Relaxed structures from a DFT study of interstitial Mg in Ge4SeS3 (P-1)

They can include metastable forms and reference structures, such as a clean host or a free molecule. Learned potentials proposed many of the starting structures, and made any amorphous part.

A periodic cell (Ge72MgS54Se18, charge +1, atomic moments summing to 0.6 μB), relaxed in r2SCAN+rVV10:
145
Lattice="6.8548 8.5378 -10.6638 6.9353 8.5062 10.6651 10.3842 -8.4173 -10.6642" pbc="T T T"
Se 17.737 0.896 -17.588
Ge 14.379 1.208 -17.289
Ge 14.232 -0.877 -14.597
Ge 16.451 1.875 -14.602
Ge 13.08 4.723 -14.627
Ge 18.838 4.787 -14.622
Se 14.348 -3.431 -14.383
Se 13.207 2.19 -14.358
Se 18.965 2.251 -14.38
S 16.604 -0.538 -14.322
S 15.451 5.099 -14.319
S 21.218 5.142 -14.3
S 11.47 -3.467 -12.184
S 13.771 -0.604 -12.221
S 10.302 2.201 -12.227
S 16.071 2.267 -12.223
S 12.596 5.044 -12.246
S 18.353 5.09 -12.24
Ge 10.215 4.617 -11.977
Ge 15.967 4.694 -11.953
Ge 11.381 -1.025 -11.889
Ge 13.699 1.822 -11.869
Ge 12.546 7.463 -11.937
Ge 18.295 7.505 -11.885
Ge 9.318 -1.676 -9.386
Ge 15.093 -1.443 -9.405
Ge 8.104 3.982 -9.424
Ge 13.867 4.042 -9.406
Ge 19.664 4.044 -9.389
Ge 10.422 6.687 -9.365
Ge 10.213 -7.113 -9.309
Ge 11.62 1.188 -9.346
Ge 17.425 1.223 -9.329
Ge 16.18 6.857 -9.347
Ge 21.909 6.928 -9.336
Mg 13.661 -4.134 -9.173
S 12.749 -1.901 -9.107
S 9.242 0.763 -9.069
S 11.494 3.612 -9.066
S 8.046 6.414 -9.092
S 13.794 6.455 -9.061
S 16.018 9.261 -9.054
S 9.969 -4.795 -9.035
S 15.036 0.893 -9.019
S 17.291 3.621 -9.05
S 19.559 6.441 -9.041
S 10.376 9.163 -9.005
S 21.579 9.298 -9.007
S 6.394 0.685 -7.004
S 12.129 0.791 -6.97
S 5.18 6.369 -6.998
S 10.934 6.396 -7.002
S 16.696 6.416 -6.981
S 7.346 -4.917 -6.871
Se 9.785 -2.013 -6.901
Se 15.57 -1.998 -6.901
Se 8.577 3.616 -6.93
Se 14.349 3.667 -6.906
Se 13.118 9.282 -6.908
Se 18.822 9.286 -6.851
Ge 9.771 -4.562 -6.691
Ge 6.553 -1.736 -6.721
Ge 12.309 -1.624 -6.743
Ge 8.764 1.078 -6.703
Ge 5.345 3.965 -6.728
Ge 11.076 3.996 -6.691
Ge 16.855 4.027 -6.686
Ge 7.539 6.767 -6.724
Ge 13.303 6.751 -6.689
Ge 19.054 6.771 -6.67
Ge 15.637 9.685 -6.686
Ge 14.484 1.152 -6.641
Ge 9.85 9.708 -6.523
Ge 5.212 1.768 -4.19
Ge 8.484 -1.038 -3.966
Ge 10.837 1.882 -3.957
Ge 7.276 4.62 -3.963
Ge 14.215 -0.999 -3.945
Ge 16.517 1.9 -3.913
Ge 13.029 4.657 -3.935
Ge 18.769 4.742 -3.878
Ge 9.61 7.556 -3.924
Ge 15.417 7.566 -3.935
Ge 11.85 10.314 -3.906
Ge 17.645 10.281 -3.935
Ge 14.237 13.215 -3.947
Se 5.282 -0.748 -3.803
Se 10.987 -0.641 -3.717
Se 16.728 -0.603 -3.72
S 7.517 2.209 -3.717
S 18.951 2.271 -3.711
Se 9.758 5.029 -3.705
Se 15.533 5.045 -3.706
Se 14.351 10.7 -3.705
S 16.641 13.476 -3.696
S 13.208 2.258 -3.639
S 11.984 7.916 -3.636
S 17.791 7.879 -3.601
S 4.683 2.096 -1.786
S 2.362 -0.782 -1.745
Ge 2.459 1.495 -1.701
S 8.066 -0.631 -1.59
S 13.824 -0.589 -1.568
S 10.338 2.203 -1.581
S 16.095 2.231 -1.55
S 6.815 5.011 -1.572
S 12.617 5.068 -1.57
S 9.118 7.86 -1.562
S 14.898 7.886 -1.572
S 11.445 10.729 -1.559
S 13.746 13.562 -1.57
Ge 7.96 1.787 -1.325
Ge 13.688 1.828 -1.267
Ge 4.488 4.525 -1.314
Ge 6.722 7.468 -1.294
Ge 12.513 7.484 -1.278
Ge 11.342 13.156 -1.275
Ge 10.261 4.613 -1.216
Ge 16.011 4.651 -1.21
Ge 9.065 10.28 -1.219
Ge 14.858 10.292 -1.211
Ge 13.7 15.959 -1.241
Ge 2.085 2.188 0.597
Ge 10.47 6.796 1.238
Ge 5.919 1.139 1.281
Ge 11.565 1.167 1.291
Ge 8.201 3.974 1.321
Ge 12.8 9.627 1.301
Ge 14.027 3.917 1.389
S 11.489 3.552 1.605
S 8.094 6.375 1.584
S 13.889 6.364 1.588
S 10.414 9.213 1.577
S 12.669 12.05 1.576
S 5.744 3.536 1.708
S 8.633 3.546 3.68
Se 10.969 6.386 3.726
S 7.567 9.175 3.681
S 2.963 3.524 3.831
Se 9.778 12.05 3.755
Ge 11.046 3.844 3.945
Ge 9.942 9.521 3.938
Ge 7.69 6.769 3.954
Ge 5.306 3.888 4.169
Ge 9.73 7.291 6.496

A periodic cell (Ge72MgS54Se18, charge +2), relaxed in r2SCAN+rVV10:
145
Lattice="6.8548 8.5378 -10.6638 6.9353 8.5062 10.6651 10.3842 -8.4173 -10.6642" pbc="T T T"
Se 17.839 0.853 -17.56
Ge 14.544 1.175 -17.381
Ge 14.233 -0.854 -14.632
Ge 16.431 1.862 -14.627
Ge 13.072 4.752 -14.641
Ge 18.859 4.825 -14.62
Se 14.372 -3.42 -14.403
Se 13.213 2.221 -14.402
S 16.603 -0.532 -14.306
Se 18.936 2.289 -14.254
S 15.44 5.117 -14.343
S 21.226 5.133 -14.267
S 13.763 -0.542 -12.282
S 16.072 2.295 -12.257
S 12.6 5.045 -12.262
S 18.329 5.085 -12.26
S 11.465 -3.355 -12.175
S 10.321 2.218 -12.233
Ge 15.943 4.713 -11.985
Ge 11.382 -0.829 -11.944
Ge 13.708 1.885 -11.914
Ge 10.223 4.643 -11.945
Ge 12.552 7.453 -11.863
Ge 18.244 7.487 -11.911
Ge 12.9 -3.979 -10.338
Ge 10.017 -7.232 -10.026
Ge 9.295 -1.663 -9.397
Ge 15.22 -1.562 -9.385
Ge 8.13 4.004 -9.393
Ge 13.898 4.015 -9.358
Ge 10.457 6.743 -9.361
S 12.814 -1.901 -9.279
Ge 11.637 1.169 -9.345
Ge 17.45 1.202 -9.271
Ge 19.672 4.007 -9.325
Ge 16.192 6.825 -9.319
Ge 21.964 6.796 -9.318
S 10.26 -4.911 -9.169
S 10.463 9.127 -9.212
S 8.058 6.421 -9.069
S 21.704 9.221 -9.125
S 9.253 0.752 -9.038
S 15.085 0.818 -9.013
S 11.531 3.569 -9.038
S 17.306 3.602 -9.015
S 13.806 6.431 -9.035
S 19.589 6.402 -9.021
S 16.084 9.237 -9.028
S 7.476 -4.96 -6.986
Se 9.821 -2.091 -6.953
S 12.196 0.65 -6.999
S 6.382 0.699 -6.975
S 5.212 6.366 -6.981
S 10.942 6.395 -6.969
Se 15.553 -2.041 -6.911
Se 8.602 3.601 -6.898
Se 14.368 3.617 -6.864
S 16.716 6.404 -6.949
Se 13.133 9.282 -6.921
Se 18.961 9.263 -6.898
Ge 9.856 -4.633 -6.787
Ge 12.34 -1.782 -6.806
Ge 6.531 -1.711 -6.691
Ge 8.753 1.081 -6.669
Ge 14.537 1.082 -6.653
Ge 5.386 3.961 -6.712
Ge 11.107 4.006 -6.668
Ge 16.867 4.015 -6.666
Ge 7.616 6.773 -6.708
Ge 13.303 6.764 -6.672
Ge 19.086 6.752 -6.663
Ge 15.633 9.659 -6.664
Ge 9.706 9.808 -5.748
Ge 5.104 1.817 -4.043
Ge 10.836 1.875 -3.964
Ge 16.625 1.868 -3.952
Ge 7.292 4.6 -3.977
Ge 18.824 4.616 -3.974
Ge 14.243 13.201 -3.96
Ge 8.445 -1.016 -3.95
Ge 14.207 -1.007 -3.929
Ge 13.09 4.634 -3.901
Ge 9.647 7.493 -3.863
Ge 15.422 7.512 -3.922
Ge 17.637 10.321 -3.949
Ge 11.899 10.28 -3.835
Se 5.2 -0.682 -3.702
Se 10.956 -0.647 -3.742
S 7.449 2.21 -3.66
Se 9.781 4.99 -3.666
Se 14.385 10.679 -3.69
S 13.212 2.227 -3.624
S 18.972 2.241 -3.619
Se 15.601 4.998 -3.584
S 12.007 7.884 -3.581
S 17.792 7.906 -3.638
S 16.611 13.557 -3.647
S 2.278 -0.71 -1.596
S 8.06 -0.639 -1.567
S 13.768 -0.61 -1.568
S 4.594 2.173 -1.641
S 10.347 2.17 -1.586
S 14.925 7.877 -1.561
S 13.738 13.525 -1.567
S 16.015 2.226 -1.492
S 12.649 5.04 -1.53
S 6.792 5.057 -1.541
S 9.128 7.817 -1.514
S 11.498 10.694 -1.491
Ge 4.534 4.529 -1.391
Ge 2.237 1.661 -1.292
Ge 7.958 1.77 -1.276
Ge 13.555 1.781 -1.262
Ge 6.705 7.522 -1.272
Ge 13.7 15.905 -1.252
Ge 10.289 4.571 -1.166
Ge 12.544 7.464 -1.229
Ge 14.887 10.293 -1.192
Ge 11.345 13.14 -1.245
Ge 15.969 4.66 -1.042
Ge 9.176 10.196 -1.029
Ge 5.909 1.123 1.243
Ge 11.593 1.121 1.288
Ge 8.118 3.943 1.327
Ge 13.915 3.962 1.339
Ge 10.456 6.772 1.279
Ge 12.818 9.624 1.334
S 5.72 3.543 1.622
S 11.536 3.546 1.624
S 8.077 6.367 1.608
S 13.86 6.39 1.603
S 10.42 9.203 1.614
S 12.688 12.048 1.599
Mg 1.965 2.25 2.041
S 8.659 3.528 3.681
S 7.573 9.166 3.729
Se 10.951 6.401 3.767
Se 9.799 12.038 3.81
S 2.949 3.476 3.915
Ge 5.314 3.813 4.005
Ge 11.032 3.869 3.985
Ge 7.683 6.744 3.974
Ge 9.946 9.511 3.991
Ge 9.636 7.411 6.677
Se 6.346 7.793 6.95

A periodic cell (Ge32MgS24Se8, charge +2), relaxed in r2SCAN+rVV10 with forces of up to 0.14 eV/Å left:
65
Lattice="2.3529 -11.3034 -0.0003 -11.5463 -0.0593 -0.0006 -3.515 2.8268 -10.6645" pbc="T T T"
Ge -1.635 -6.949 -10.006
Mg -11.165 -8.607 -9.741
Ge -6.679 -7.459 -9.385
Ge -10.346 -4.679 -9.351
Ge -2.187 -1.905 -9.391
Ge -7.96 -1.834 -9.382
Ge -4.555 -4.585 -9.309
Ge -5.637 1.081 -9.348
S -3.619 -7.763 -9.097
S -6.927 -5.05 -9.051
S -12.833 -4.88 -9.089
S -4.586 -2.171 -9.06
Ge -11.126 0.751 -9.106
S -10.359 -2.262 -9.043
S -8.012 0.603 -9.042
S -8.99 -8.058 -8.871
S -13.62 0.446 -8.876
Se -0.509 -7.813 -7.204
S -9.802 -5.084 -6.993
S -5.117 0.674 -6.986
Se -6.273 -7.846 -6.885
S -4.077 -4.954 -6.939
Se -7.488 -2.18 -6.884
Se -1.692 -2.165 -6.878
S -10.752 0.477 -6.798
Ge -7.409 -4.72 -6.683
Ge -4.964 -1.744 -6.692
Ge -3.813 -7.337 -6.633
Ge -1.695 -4.676 -6.63
Ge -10.691 -1.963 -6.636
Ge -8.363 0.931 -6.636
Ge -2.772 1.076 -6.56
Ge -9.675 -7.455 -6.547
Ge -9.923 -9.556 -4.023
Ge -4.174 -9.539 -3.968
Ge -7.703 -6.719 -3.967
Ge -11.071 -3.892 -3.96
Ge -5.314 -3.876 -3.967
Ge -8.811 -1.193 -3.977
Ge -3.167 -1.093 -3.964
Ge -1.96 -6.712 -3.927
Se -12.177 -0.764 -3.806
S -7.578 -9.161 -3.718
S -1.797 -9.131 -3.672
Se -10.968 -6.422 -3.736
Se -5.176 -6.402 -3.729
S -2.942 -3.487 -3.66
Se -6.361 -0.754 -3.682
S -8.695 -3.548 -3.61
S -4.671 -9.176 -1.598
S -8.095 -6.346 -1.572
S -2.327 -6.311 -1.559
S -5.75 -3.557 -1.581
S -0.043 -3.447 -1.595
S -3.501 -0.648 -1.572
S 1.051 -9.051 -1.522
S -9.351 -0.623 -1.537
Ge -7.054 -9.467 -1.419
Ge -0.223 -1.065 -1.38
Ge -1.394 -9.536 -1.32
Ge -8.13 -3.929 -1.253
Ge -2.437 -3.886 -1.303
Ge -4.705 -6.749 -1.228
Ge -10.486 -6.641 -1.247
Ge -5.853 -1.148 -1.193

A periodic cell (Ge72MgS54Se18, charge +2), relaxed in r2SCAN+rVV10:
145
Lattice="6.8548 8.5378 -10.6638 6.9353 8.5062 10.6651 10.3842 -8.4173 -10.6642" pbc="T T T"
Ge 14.55 1.246 -17.371
Ge 14.268 -0.897 -14.64
Ge 16.487 1.859 -14.614
Ge 13.097 4.736 -14.634
Ge 18.845 4.771 -14.637
Se 14.379 -3.422 -14.402
Se 13.234 2.215 -14.406
S 16.641 -0.543 -14.346
S 15.463 5.095 -14.324
S 21.208 5.156 -14.321
S 11.462 -3.367 -12.259
S 13.785 -0.577 -12.275
S 12.614 5.051 -12.261
S 18.368 5.073 -12.269
S 10.321 2.257 -12.233
S 16.098 2.265 -12.247
Ge 11.401 -0.942 -11.964
Ge 15.979 4.683 -11.967
Ge 13.726 1.839 -11.918
Ge 10.233 4.663 -11.943
Ge 12.549 7.462 -11.888
Ge 18.282 7.479 -11.901
Ge 9.925 -6.877 -10.024
Mg 8.4 8.473 -9.745
Ge 12.773 -4.514 -9.385
Ge 9.291 -1.667 -9.407
Ge 15.089 -1.663 -9.428
Ge 11.639 1.115 -9.35
Ge 17.41 1.164 -9.371
Ge 8.195 3.798 -9.396
Ge 13.942 3.977 -9.407
Ge 19.698 4.026 -9.422
Ge 22.015 6.893 -9.374
Ge 16.273 6.825 -9.344
S 10.291 -4.737 -9.143
S 12.708 -2.116 -9.094
S 15.018 0.756 -9.069
S 11.56 3.541 -9.054
S 17.322 3.592 -9.086
Ge 10.786 6.533 -9.136
S 19.655 6.455 -9.069
S 21.706 9.365 -9.147
S 9.248 0.741 -9.039
S 13.884 6.401 -9.031
S 16.14 9.241 -9.049
S 8.299 6.208 -8.896
S 10.59 9.034 -8.905
Se 7.513 9.189 -7.199
S 7.498 -4.899 -6.98
S 6.371 0.711 -6.991
S 12.173 0.688 -6.999
S 5.238 6.394 -7.027
S 16.812 6.393 -6.994
Se 9.786 -2.075 -6.915
Se 8.665 3.533 -6.897
Se 14.416 3.6 -6.924
Se 13.283 9.24 -6.905
Se 18.997 9.304 -6.931
S 11.138 6.26 -6.82
Ge 9.868 -4.599 -6.7
Ge 6.513 -1.688 -6.702
Ge 12.304 -1.719 -6.717
Ge 8.747 1.023 -6.663
Ge 14.539 1.067 -6.714
Ge 11.204 3.829 -6.659
Ge 5.383 3.978 -6.731
Ge 16.934 3.989 -6.731
Ge 19.176 6.779 -6.693
Ge 15.76 9.675 -6.677
Ge 13.517 6.709 -6.639
Ge 7.582 6.766 -6.562
Ge 9.898 9.634 -6.564
Ge 14.157 -0.986 -3.968
Ge 5.045 1.856 -3.983
Ge 10.797 1.877 -3.964
Ge 16.581 1.943 -3.989
Ge 18.799 4.77 -3.969
Ge 15.437 7.593 -3.971
Ge 14.248 13.234 -3.975
Ge 8.449 -1.042 -3.945
Ge 7.265 4.627 -3.932
Ge 13.029 4.672 -3.931
Ge 9.656 7.537 -3.945
Ge 11.868 10.327 -3.925
Ge 17.655 10.359 -3.945
Se 16.698 -0.571 -3.82
Se 8.614 10.659 -3.753
Se 5.188 -0.671 -3.705
Se 10.949 -0.645 -3.72
S 7.404 2.215 -3.653
S 13.175 2.261 -3.657
S 18.928 2.325 -3.736
Se 9.773 5.01 -3.713
Se 15.547 5.057 -3.736
S 17.802 7.956 -3.655
Se 14.385 10.72 -3.721
S 12.022 7.922 -3.645
S 16.621 13.592 -3.632
S 8.051 -0.625 -1.57
S 13.791 -0.565 -1.593
S 4.515 2.197 -1.617
S 10.313 2.201 -1.598
S 6.855 5.043 -1.569
S 12.636 5.081 -1.577
S 9.157 7.857 -1.587
S 14.934 7.909 -1.607
S 11.466 10.739 -1.562
S 13.731 13.582 -1.608
S 2.18 -0.558 -1.538
S 16.001 2.336 -1.539
Ge 2.145 1.913 -1.437
Ge 7.931 1.798 -1.304
Ge 13.544 1.839 -1.305
Ge 6.762 7.471 -1.312
Ge 12.541 7.508 -1.299
Ge 9.091 10.276 -1.253
Ge 11.336 13.148 -1.299
Ge 4.489 4.628 -1.246
Ge 10.26 4.627 -1.237
Ge 16.014 4.834 -1.248
Ge 14.884 10.32 -1.246
Ge 11.636 1.172 1.246
Ge 6.055 1.097 1.263
Ge 8.207 3.943 1.311
Ge 13.924 4.009 1.323
Ge 10.465 6.806 1.256
Ge 12.793 9.607 1.311
S 5.82 3.497 1.594
S 11.553 3.588 1.61
S 8.09 6.362 1.572
S 13.851 6.418 1.589
S 10.403 9.227 1.599
S 12.74 12.036 1.579
S 2.913 3.475 3.629
S 7.544 9.176 3.646
S 8.711 3.541 3.676
Se 5.176 6.357 3.721
Se 9.807 12.078 3.726
Se 10.936 6.429 3.76
Ge 7.687 6.765 3.924
Ge 5.293 3.83 3.951
Ge 11.074 3.903 3.984
Ge 9.916 9.549 3.952
Ge 9.649 7.424 6.689
Ge 6.699 7.421 9.27

A periodic cell (Ge32MgS24Se8, charge +2), relaxed in r2SCAN+rVV10 with forces of up to 0.13 eV/Å left:
65
Lattice="2.3529 -11.3034 -0.0003 -11.5463 -0.0593 -0.0006 -3.515 2.8268 -10.6645" pbc="T T T"
Ge -12.064 1.52 -10.051
Mg -10.064 -0.075 -9.684
Ge -13.766 -1.768 -9.458
Ge -6.904 -7.438 -9.441
Ge -1.126 -7.37 -9.392
Ge -10.247 -4.795 -9.348
Ge -4.471 -4.653 -9.327
Ge -5.525 1.027 -9.332
Ge -7.688 -2.036 -9.193
S -3.473 -7.869 -9.061
S -9.369 -7.672 -9.128
S -12.662 -5.023 -9.063
S -4.566 -2.213 -9.054
S -14.049 0.697 -9.149
S -6.888 -5.033 -9.03
S -10.169 -2.371 -8.914
S -7.854 0.471 -8.883
S -10.829 0.532 -7.25
S -9.724 -5.093 -6.966
S -3.971 -5.017 -6.969
Se -1.694 -2.061 -6.955
S -5.064 0.602 -6.961
Se -6.404 -7.843 -6.942
Se -0.655 -7.721 -6.891
Ge -9.685 -7.482 -6.657
Ge -3.88 -7.437 -6.691
Ge -1.585 -4.605 -6.693
Se -7.367 -2.259 -6.743
Ge -4.838 -1.801 -6.654
Ge -2.724 1.075 -6.685
Ge -7.332 -4.812 -6.627
Ge -10.753 -1.748 -6.598
Ge -8.599 0.97 -6.565
Ge -8.878 -1.124 -4.054
Ge -4.153 -9.463 -3.982
Ge -7.681 -6.747 -3.974
Ge -1.924 -6.745 -3.969
Ge -11.186 -3.884 -3.98
Ge -5.276 -3.899 -3.968
Ge -3.109 -1.094 -3.975
Ge -9.953 -9.505 -3.937
Se -6.39 -0.713 -3.78
S -7.557 -9.156 -3.656
S -1.769 -9.147 -3.662
Se -10.963 -6.398 -3.743
Se -5.171 -6.387 -3.695
S -8.78 -3.505 -3.736
Se -12.149 -0.739 -3.744
S -2.951 -3.491 -3.635
S -4.632 -9.158 -1.591
S 1.137 -9.115 -1.574
S -8.102 -6.287 -1.598
S -2.274 -6.333 -1.582
S -0.056 -3.468 -1.586
S -3.524 -0.649 -1.603
S -5.902 -3.439 -1.517
S -9.374 -0.597 -1.527
Ge -8.327 -3.901 -1.437
Ge -5.884 -0.983 -1.356
Ge -1.261 -9.518 -1.304
Ge -7.044 -9.415 -1.31
Ge -10.479 -6.755 -1.251
Ge -2.426 -3.924 -1.272
Ge -0.252 -1.054 -1.253
Ge -4.633 -6.746 -1.207

A periodic cell (Ge72MgS54Se18, charge +2), relaxed in r2SCAN+rVV10:
145
Lattice="6.8548 8.5378 -10.6638 6.9353 8.5062 10.6651 10.3842 -8.4173 -10.6642" pbc="T T T"
Ge 14.559 1.115 -17.349
Ge 14.244 -0.94 -14.63
Ge 16.463 1.84 -14.611
Ge 13.079 4.731 -14.613
Ge 18.843 4.785 -14.61
Se 13.214 2.196 -14.388
Se 18.982 2.249 -14.396
S 16.607 -0.565 -14.323
S 15.444 5.097 -14.3
S 21.222 5.149 -14.32
S 13.769 -0.613 -12.253
S 10.273 2.258 -12.252
S 18.36 5.097 -12.256
S 11.506 -3.429 -12.23
S 16.072 2.255 -12.245
S 12.584 5.056 -12.248
Ge 10.202 4.692 -11.967
Ge 15.968 4.684 -11.952
Ge 11.396 -1.015 -11.94
Ge 13.705 1.808 -11.91
Ge 12.546 7.478 -11.903
Ge 18.316 7.523 -11.891
Ge 8.095 3.981 -9.453
Ge 10.478 -7.356 -9.409
Ge 15.109 -1.65 -9.407
Ge 17.398 1.18 -9.358
Ge 13.91 4.006 -9.402
Ge 19.625 4.069 -9.401
Ge 10.47 6.773 -9.358
Ge 16.223 6.815 -9.351
Ge 21.987 6.854 -9.356
Ge 12.835 -4.535 -9.344
Ge 11.829 1.116 -9.336
Ge 9.638 -1.957 -9.208
S 11.544 3.516 -9.086
S 17.271 3.599 -9.078
S 8.075 6.37 -9.065
S 13.832 6.42 -9.059
S 10.351 9.193 -9.081
S 16.116 9.241 -9.085
S 21.894 9.267 -9.065
S 10.439 -4.931 -9.025
S 12.735 -2.11 -9.041
S 15.029 0.764 -9.032
S 19.597 6.474 -9.05
S 9.484 0.563 -8.91
S 6.521 0.584 -7.237
S 7.601 -5.031 -6.966
S 12.241 0.697 -6.968
Se 8.578 3.545 -6.973
S 5.203 6.332 -6.991
S 10.976 6.349 -7.007
S 16.73 6.42 -6.982
Se 14.374 3.624 -6.907
Se 20.109 3.684 -6.915
Se 7.449 9.201 -6.923
Se 13.215 9.259 -6.931
Se 18.973 9.304 -6.917
Se 9.914 -2.162 -6.754
Ge 12.434 -1.711 -6.654
Ge 14.589 1.101 -6.657
Ge 5.302 3.929 -6.732
Ge 11.095 3.942 -6.727
Ge 16.879 4.016 -6.704
Ge 7.574 6.673 -6.693
Ge 13.343 6.726 -6.702
Ge 19.098 6.786 -6.678
Ge 9.957 9.603 -6.727
Ge 15.735 9.651 -6.728
Ge 9.982 -4.712 -6.635
Ge 6.56 -1.71 -6.595
Ge 8.755 1.036 -6.573
Ge 5.076 1.836 -3.964
Ge 16.625 1.928 -3.968
Ge 7.274 4.599 -3.952
Ge 13.054 4.661 -3.952
Ge 9.571 7.535 -3.99
Ge 15.446 7.554 -3.95
Ge 11.87 10.303 -3.993
Ge 17.648 10.329 -3.956
Ge 14.235 13.283 -3.987
Ge 8.461 -1.031 -3.907
Ge 14.239 -0.972 -3.944
Ge 10.837 1.895 -3.946
Ge 18.835 4.671 -3.94
Se 14.359 10.72 -3.802
Se 5.215 -0.687 -3.74
Se 10.974 -0.626 -3.703
S 7.442 2.194 -3.665
S 18.995 2.272 -3.661
Se 4.021 4.954 -3.734
Se 9.775 5.017 -3.732
Se 15.563 5.053 -3.697
S 11.977 7.92 -3.728
S 16.606 13.597 -3.661
S 13.209 2.268 -3.645
S 17.782 7.923 -3.626
S 2.307 -0.644 -1.584
S 13.84 -0.566 -1.575
S 4.583 2.157 -1.601
S 10.339 2.219 -1.582
S 16.127 2.238 -1.594
S 6.874 5.006 -1.585
S 12.624 5.109 -1.581
S 9.111 7.862 -1.618
S 13.74 13.574 -1.615
S 8.068 -0.626 -1.548
S 14.837 7.968 -1.514
S 11.342 10.804 -1.532
Ge 12.413 7.486 -1.419
Ge 14.854 10.439 -1.369
Ge 2.194 1.775 -1.304
Ge 7.95 1.799 -1.294
Ge 13.735 1.85 -1.299
Ge 6.732 7.415 -1.305
Ge 11.339 13.319 -1.303
Ge 4.505 4.57 -1.245
Ge 10.251 4.626 -1.243
Ge 16.076 4.639 -1.222
Ge 8.902 10.261 -1.248
Ge 13.73 15.993 -1.241
Ge 12.204 10.109 0.605
Mg 14.192 8.502 0.997
Ge 5.871 1.109 1.249
Ge 10.465 6.825 1.209
Ge 11.634 1.128 1.253
Ge 14.035 3.766 1.327
Ge 8.22 3.917 1.301
S 10.198 9.304 1.497
S 12.563 12.242 1.48
S 5.828 3.531 1.604
S 11.63 3.552 1.603
S 8.125 6.347 1.572
S 14.094 6.187 1.722
S 2.965 3.474 3.668
S 8.748 3.522 3.654
Se 5.231 6.37 3.737
Se 10.994 6.453 3.689
S 7.565 9.171 3.666
Ge 7.737 6.767 3.946
Ge 9.921 9.585 3.943
Ge 5.338 3.844 3.956
Ge 11.113 3.917 3.957
Ge 9.633 7.463 6.711
Se 6.367 7.825 6.939

A periodic cell (Ge72MgS54Se18), relaxed in r2SCAN+rVV10:
145
Lattice="6.8548 8.5378 -10.6638 6.9353 8.5062 10.6651 10.3842 -8.4173 -10.6642" pbc="T T T"
Se 17.647 0.763 -17.546
Ge 14.527 1.201 -17.347
Ge 14.265 -0.902 -14.601
Ge 16.52 1.875 -14.615
Ge 13.104 4.756 -14.596
Ge 18.75 4.881 -14.56
Se 14.393 -3.433 -14.36
Se 13.3 2.231 -14.373
Se 19.035 2.317 -14.428
S 16.638 -0.537 -14.3
S 15.475 5.119 -14.291
S 21.052 5.344 -14.2
S 11.478 -3.392 -12.227
S 13.775 -0.578 -12.236
S 10.426 2.231 -12.198
S 16.141 2.279 -12.233
S 12.667 5.073 -12.208
S 18.325 5.131 -12.185
Ge 11.376 -0.966 -11.964
Ge 10.275 4.676 -11.95
Ge 13.761 1.838 -11.89
Ge 15.96 4.696 -11.922
Ge 12.577 7.473 -11.893
Ge 18.275 7.563 -11.859
Ge 10.421 -7.328 -9.373
Ge 9.332 -1.674 -9.398
Ge 15.086 -1.608 -9.42
Ge 11.664 1.149 -9.354
Ge 8.14 3.985 -9.434
Ge 13.924 3.988 -9.423
Ge 19.679 4.048 -9.402
Ge 10.45 6.778 -9.436
Ge 21.963 6.892 -9.355
Ge 12.8 -4.434 -9.337
Ge 17.444 1.183 -9.345
Ge 16.253 6.839 -9.341
S 10.342 9.186 -9.206
S 12.7 -2.007 -9.081
S 9.272 0.742 -9.071
S 15.054 0.795 -9.057
S 11.546 3.566 -9.08
S 17.31 3.601 -9.056
S 8.06 6.391 -9.086
S 13.864 6.414 -9.088
S 19.591 6.463 -9.053
S 21.825 9.315 -9.062
S 10.411 -4.897 -9.048
S 16.112 9.257 -9.04
S 10.988 6.374 -7.06
S 7.556 -4.927 -6.974
S 13.312 -4.757 -7.002
S 6.408 0.716 -7.005
S 12.174 0.761 -6.988
S 5.175 6.318 -7.005
S 16.75 6.412 -6.985
Se 13.299 9.208 -7.001
Se 9.816 -2.058 -6.911
Se 8.617 3.589 -6.94
Se 14.395 3.62 -6.92
Se 20.159 3.655 -6.916
Se 18.952 9.322 -6.919
Mg 9.687 9.747 -6.933
Ge 9.938 -4.589 -6.683
Ge 6.555 -1.686 -6.719
Ge 12.327 -1.649 -6.704
Ge 8.781 1.07 -6.706
Ge 14.542 1.101 -6.683
Ge 5.343 3.935 -6.727
Ge 11.12 3.981 -6.722
Ge 16.902 4.006 -6.686
Ge 13.369 6.644 -6.74
Ge 7.534 6.693 -6.709
Ge 19.117 6.794 -6.677
Ge 15.814 9.688 -6.653
Ge 11.559 9.45 -5.18
Ge 13.058 4.661 -3.977
Ge 9.562 7.439 -3.98
Ge 15.428 7.589 -3.959
Ge 14.29 13.201 -3.96
Ge 8.485 -1.028 -3.94
Ge 14.161 -0.831 -3.871
Ge 5.057 1.863 -3.904
Ge 10.844 1.904 -3.939
Ge 16.616 1.927 -3.932
Ge 7.238 4.602 -3.929
Ge 18.825 4.679 -3.921
Ge 17.711 10.369 -3.911
Ge 12.301 11.412 -3.884
S 11.973 7.653 -3.822
Se 14.705 10.656 -3.76
Se 5.23 -0.645 -3.702
Se 10.99 -0.62 -3.703
Se 16.714 -0.596 -3.711
Se 9.733 4.948 -3.709
Se 15.562 5.052 -3.727
S 17.802 7.949 -3.661
S 7.422 2.211 -3.633
S 13.203 2.272 -3.62
S 18.983 2.284 -3.617
S 16.774 13.608 -3.616
S 11.515 10.834 -1.664
S 2.287 -0.656 -1.574
S 8.086 -0.61 -1.566
S 10.35 2.219 -1.56
S 16.107 2.26 -1.562
S 6.875 5.05 -1.563
S 12.636 5.129 -1.597
S 9.193 7.869 -1.612
S 14.946 7.884 -1.59
S 13.745 13.556 -1.595
S 13.799 -0.492 -1.504
S 4.573 2.188 -1.519
Ge 12.556 7.557 -1.354
Ge 7.974 1.809 -1.286
Ge 6.798 7.477 -1.287
Ge 9.145 10.306 -1.317
Ge 14.973 10.319 -1.255
Ge 2.162 1.758 -1.24
Ge 13.715 1.916 -1.245
Ge 4.503 4.63 -1.199
Ge 10.278 4.646 -1.221
Ge 16.04 4.674 -1.238
Ge 11.358 13.207 -1.171
Ge 13.704 15.963 -1.236
Ge 5.757 1.191 1.008
Ge 11.632 1.176 1.257
Ge 8.226 3.946 1.295
Ge 13.991 3.985 1.327
Ge 10.497 6.82 1.251
Ge 12.818 9.63 1.306
S 5.805 3.586 1.526
S 11.596 3.592 1.605
S 8.129 6.369 1.582
S 13.884 6.416 1.585
S 10.431 9.236 1.593
S 12.695 12.045 1.568
S 8.741 3.536 3.664
Se 5.222 6.415 3.738
Se 10.977 6.445 3.739
S 7.58 9.175 3.679
Ge 5.272 3.91 3.866
Ge 11.112 3.918 3.976
Ge 7.737 6.774 3.962
Ge 9.946 9.548 3.968
Ge 9.668 7.423 6.741
